First-principles data

tetragonal Mn2VF6 in P42/mnm / r2SCAN+U / mean Bader atomic volume of manganese 10.1 Å3 / mean Bader atomic volume of vanadium 10.7 Å3 / mean Bader atomic volume of fluorine 14.3 Å3
tetragonal SrPtSn2Si in I4mm / DFT (r2SCAN) / mean Bader atomic volume of strontium 19.3 Å3 / mean Bader atomic volume of platinum 28.6 Å3 / mean Bader atomic volume of tin 24.0 Å3 / mean Bader atomic volume of silicon 21.1 Å3
trigonal KNa2RhH6 in P-3m1 / DFT (r2SCAN) / mean Bader atomic volume of potassium 22.7 Å3 / mean Bader atomic volume of sodium 10.0 Å3 / mean Bader atomic volume of rhodium 18.6 Å3 / mean Bader atomic volume of hydrogen 11.9 Å3
monoclinic BaCu2MnBr8 in C2/m / r2SCAN+U+rVV10 / mean Bader atomic volume of barium 28.8 Å3 / mean Bader atomic volume of copper 14.5 Å3 / mean Bader atomic volume of manganese 11.8 Å3 / mean Bader atomic volume of bromine 35.7 Å3
monoclinic LiAmSiO4 in P21/c / DFT (r2SCAN) / mean Bader atomic volume of lithium 3.3 Å3 / mean Bader atomic volume of americium 18.1 Å3 / mean Bader atomic volume of silicon 2.8 Å3 / mean Bader atomic volume of oxygen 16.2 Å3
rhombohedral LaIr4Se8 in R-3m / DFT (r2SCAN) / mean Bader atomic volume of lanthanum 21.5 Å3 / mean Bader atomic volume of iridium 18.0 Å3 / mean Bader atomic volume of selenium 26.7 Å3
monoclinic C7H2ClF3O2 in P21/c / r2SCAN+rVV10 / mean Bader atomic volume of carbon 8.3 Å3 / mean Bader atomic volume of hydrogen 3.5 Å3 / mean Bader atomic volume of oxygen 15.6 Å3 / mean Bader atomic volume of chlorine 29.2 Å3 / mean Bader atomic volume of fluorine 14.9 Å3
ScInSnI6 in P312 / r2SCAN+rVV10 / mean Bader atomic volume of scandium 11.6 Å3 / mean Bader atomic volume of indium 31.4 Å3 / mean Bader atomic volume of tin 24.7 Å3 / mean Bader atomic volume of iodine 50.1 Å3
orthorhombic Ba3ZnB5O10(PO4) in Pmn21 / DFT (r2SCAN) / mean Bader atomic volume of barium 24.1 Å3 / mean Bader atomic volume of zinc 10.1 Å3 / mean Bader atomic volume of boron 1.4 Å3 / mean Bader atomic volume of phosphorus 2.8 Å3 / mean Bader atomic volume of oxygen 15.0 Å3
Fe5NiRh6 in Cmmm / DFT (r2SCAN) / mean Bader atomic volume of iron 10.2 Å3 / mean Bader atomic volume of nickel 11.0 Å3 / mean Bader atomic volume of rhodium 16.3 Å3
hexagonal BaYbSi4N7 in P63mc / DFT (r2SCAN) / mean Bader atomic volume of barium 21.6 Å3 / mean Bader atomic volume of ytterbium 12.1 Å3 / mean Bader atomic volume of silicon 3.4 Å3 / mean Bader atomic volume of nitrogen 15.3 Å3
monoclinic Zr3Mn2 in C2/c / DFT (r2SCAN) / mean Bader atomic volume of zirconium 18.9 Å3 / mean Bader atomic volume of manganese 21.4 Å3
monoclinic Rb5NpO6 in C2/m / DFT (r2SCAN) / mean Bader atomic volume of rubidium 26.2 Å3 / mean Bader atomic volume of neptunium 13.4 Å3 / mean Bader atomic volume of oxygen 16.8 Å3
monoclinic Y3Cr8Al28 in C2/m / DFT (r2SCAN) / mean Bader atomic volume of yttrium 16.1 Å3 / mean Bader atomic volume of chromium 17.1 Å3 / mean Bader atomic volume of aluminum 16.1 Å3
monoclinic SrEuI4 in P2/m / r2SCAN+rVV10 / mean Bader atomic volume of strontium 20.4 Å3 / mean Bader atomic volume of europium 22.3 Å3 / mean Bader atomic volume of iodine 55.0 Å3
tetragonal HfZrMoAu in P4mm / DFT (r2SCAN) / mean Bader atomic volume of hafnium 14.8 Å3 / mean Bader atomic volume of zirconium 14.7 Å3 / mean Bader atomic volume of molybdenum 21.6 Å3 / mean Bader atomic volume of gold 24.8 Å3
trigonal RbNiIO6 in P312 / DFT (r2SCAN) / mean Bader atomic volume of rubidium 26.8 Å3 / mean Bader atomic volume of nickel 6.7 Å3 / mean Bader atomic volume of iodine 8.7 Å3 / mean Bader atomic volume of oxygen 14.6 Å3
monoclinic Pt8Cu2In in C2/m / DFT (r2SCAN) / mean Bader atomic volume of platinum 16.5 Å3 / mean Bader atomic volume of copper 10.3 Å3 / mean Bader atomic volume of indium 12.5 Å3
orthorhombic Ca3Rh4Sb4 in Immm / DFT (r2SCAN) / mean Bader atomic volume of calcium 13.3 Å3 / mean Bader atomic volume of rhodium 21.1 Å3 / mean Bader atomic volume of antimony 26.7 Å3
monoclinic Ra2LaPaO6 in C2/m / DFT (r2SCAN) / mean Bader atomic volume of radium 28.1 Å3 / mean Bader atomic volume of lanthanum 18.3 Å3 / mean Bader atomic volume of protactinium 15.5 Å3 / mean Bader atomic volume of oxygen 15.8 Å3
triclinic C12H9NO4S2 in P-1 / r2SCAN+rVV10 / mean Bader atomic volume of carbon 10.9 Å3 / mean Bader atomic volume of hydrogen 5.8 Å3 / mean Bader atomic volume of oxygen 18.0 Å3 / mean Bader atomic volume of nitrogen 14.1 Å3 / mean Bader atomic volume of sulfur 6.2 Å3
FrCuPaSe3 in Cmcm / r2SCAN+rVV10 / mean Bader atomic volume of francium 41.3 Å3 / mean Bader atomic volume of copper 14.9 Å3 / mean Bader atomic volume of protactinium 21.0 Å3 / mean Bader atomic volume of selenium 34.5 Å3
cubic NbMoCr4 in F-43m / DFT (r2SCAN) / mean Bader atomic volume of niobium 14.2 Å3 / mean Bader atomic volume of molybdenum 16.7 Å3 / mean Bader atomic volume of chromium 12.3 Å3
rhombohedral AgAuZn6 in R-3 / DFT (r2SCAN) / mean Bader atomic volume of silver 18.4 Å3 / mean Bader atomic volume of gold 21.6 Å3 / mean Bader atomic volume of zinc 13.5 Å3
monoclinic TlNpPuO6 in C2/m / r2SCAN+U / mean Bader atomic volume of thallium 36.6 Å3 / mean Bader atomic volume of neptunium 14.4 Å3 / mean Bader atomic volume of plutonium 15.0 Å3 / mean Bader atomic volume of oxygen 16.5 Å3
rhombohedral La3ScIr8 in R3m / DFT (r2SCAN) / mean Bader atomic volume of lanthanum 18.5 Å3 / mean Bader atomic volume of scandium 11.2 Å3 / mean Bader atomic volume of iridium 19.4 Å3
tetragonal Ni2PtSb in P4/mmm / DFT (r2SCAN) / mean Bader atomic volume of nickel 11.0 Å3 / mean Bader atomic volume of platinum 17.9 Å3 / mean Bader atomic volume of antimony 16.1 Å3
tetragonal Hf2RuIr in P4/mmm / DFT (r2SCAN) / mean Bader atomic volume of hafnium 12.6 Å3 / mean Bader atomic volume of ruthenium 20.8 Å3 / mean Bader atomic volume of iridium 22.5 Å3
MgVP4O12 in C2/c / r2SCAN+U / mean Bader atomic volume of magnesium 4.7 Å3 / mean Bader atomic volume of vanadium 10.1 Å3 / mean Bader atomic volume of phosphorus 2.8 Å3 / mean Bader atomic volume of oxygen 15.8 Å3
rhombohedral Ba2BiNbO6 in R-3 / DFT (r2SCAN) / mean Bader atomic volume of barium 23.3 Å3 / mean Bader atomic volume of bismuth 16.8 Å3 / mean Bader atomic volume of niobium 8.9 Å3 / mean Bader atomic volume of oxygen 14.2 Å3
monoclinic La2IrZn in P21/m / DFT (r2SCAN) / mean Bader atomic volume of lanthanum 24.3 Å3 / mean Bader atomic volume of iridium 30.6 Å3 / mean Bader atomic volume of zinc 23.1 Å3
Y3Ag4Ge4 in Immm / DFT (r2SCAN) / mean Bader atomic volume of yttrium 16.3 Å3 / mean Bader atomic volume of silver 20.0 Å3 / mean Bader atomic volume of germanium 23.0 Å3